DFT results

r2SCAN+rVV10 gives Rb3GdBr6 [#5] a Gd local moment of 6.97 μB.